First-principles data

At the r2SCAN level, CrNbTe₅ (100) [P2₁/m, No. 11] (8.8 Å slab) (remark: doubtful: it includes the strain energy of another functional's geometry) shows a surface energy of 0.59 J/m2.
At the PBEsol level, W substituting for Mo (W(Mo)) in Al₄MoNi₂Ti [Pmm2, No. 25] (1/4 substitution) shows a density of states within about 0.4 eV of the Fermi level of 0.658 states/eV per atom.
According to PBEsol, Al₅W [P6₃22, No. 182] has a density of states within about 0.4 eV of the Fermi level of 0.199 states/eV per atom.
At the PET-OMat-S (machine-learned potential) level, Co4Ni3Pd [P-6m2] shows an energy of formation of 0.04 eV/atom.
At the LDA level, a neutral Na-on-Sn antisite (site 1 of 2) in NaLiSn2Br6 [R3] (30-atom cell, from the pure elements) (remark: doubtful: it includes the strain energy of another functional's geometry) shows a defect formation energy of -0.87 eV.
At the r2SCAN level, C substituting for N (C(N)) (next to 4 In) in AlGaIn₄N₆ [R3, No. 146] (1/12 substitution) shows a lattice constant a of 5.898 Å, a lattice constant c of 16.74 Å, a mean distance from the doped site to its 4 nearest neighbours of 2.129 Å and a change in volume per atom of 0.827 %.
At the HSE06 level, the (010) surface of CdZn4Se4Te [Imm2] (8.2 Å film) shows a surface energy of 0.31 J/m2.
According to HLE17, Si substituting for P (Si(P)) in BaO₈P₂Sc [P3̄m1, No. 164] (1/6 substitution) has a density of states within about 0.4 eV of the Fermi level of 0.800 states/eV per atom.
According to HSE06, Ge substituting for Al (Ge(Al)) in Al₂WZn [I4/mmm, No. 139] (1/18 substitution) (remark: doubtful: it includes the strain energy of another functional's geometry) has a substitution energy of 0.89 eV.
According to HSE06, Mo₃W (110) [Fm3̄m, No. 225] (4.4 Å slab) has a theoretical band gap of 0.00 eV.
At the LDA level, Cd substituting for In (Cd(In)) in Ga₂In₄LaPd [P4/mmm, No. 123] (1/16 substitution) shows a density of states within about 0.4 eV of the Fermi level of 0.327 states/eV per atom.
According to HISS, orthorhombic perovskite InO₃Y (100) (5.8 Å slab) has an ionization energy of 7.16 eV.
According to HSE06, GaHf₄InN₂ (112̄0) [P6̄m2, No. 187] (4.8 Å slab) (remark: doubtful: it includes the strain energy of another functional's geometry) has a surface energy of 1.90 J/m2.
At the HSE06 level, Br substituting for Te (Br(Te)) (site 1 of 4) in Cd₇Se₃Te₄ [R3m, No. 160] (1/12 substitution) (remark: doubtful: it includes the strain energy of another functional's geometry) shows a substitution energy of 0.52 eV.
According to LDA, the neutral Ni vacancy (V(Ni)) in AlBNi₃Y [P6/mmm, No. 191] (36-atom cell, μi = μi(pure element)) (remark: doubtful: it includes the strain energy of another functional's geometry) has a defect formation energy of 2.32 eV.
At the MACE-MPA-0 (machine-learned potential) level, Nb₆S₃Se [Amm2, No. 38] (remark: doubtful: it includes the strain energy of another functional's geometry) shows an energy of mixing from Nb3Se2 and Nb3S2 in the I4/mmm structure of -10.55 meV/atom.
At the PBEsol level, CeIrSb [Pnma, No. 62] shows a theoretical gap between filled and empty levels of 0.000 eV.
At the GAM level, Pb substituting for Ga (Pb(Ga)) in GaMg₂Rh [P6₃/mmc, No. 194] (1/8 substitution) shows a density of states within about 0.4 eV of the Fermi level of 0.503 states/eV per atom.
At the PET-OMAD-S (machine-learned potential) level, OsZr₄ [P1̄, No. 2] shows a shear modulus (Hill average) of 44.26 GPa, a Young's modulus (Hill average) of 116.3 GPa, a Poisson's ratio (Hill average) of 0.314, a longitudinal speed of sound in a polycrystal of 4.215 km/s, a transverse speed of sound in a polycrystal of 2.196 km/s and an elastic Debye temperature of 269.1 K.
According to PET-OMat-S (machine-learned potential), the (101) surface of BaFe2Si2 [I4/mmm] (7.6 Å film) has a surface energy of 0.91 J/m2.
At the HSE12s level, GdKTe₄ (100) [P4/nbm, No. 125] (6.7 Å slab) shows an ionization energy of 5.41 eV.
According to MACE-MPA-0 (machine-learned potential), B substituting for C (B(C)) (next to 6 Zr) in CSnTaZr [P3̄m1, No. 164] (1/8 substitution) has a substitution energy of 0.97 eV.
According to LDA, the (001) surface of ZrMoSi [Pnma] (16.3 Å film) has a density of states within about 0.2 eV of the Fermi level of 0.570 states/eV per atom.
At the HSE06 level, the neutral Sc vacancy (V(Sc)) (12-fold site) in Bi₂RuSc₆ [P6̄2m, No. 189] (27-atom cell, μi = μi(pure element)) (remark: doubtful: it includes the strain energy of another functional's geometry) shows a defect formation energy of 1.97 eV.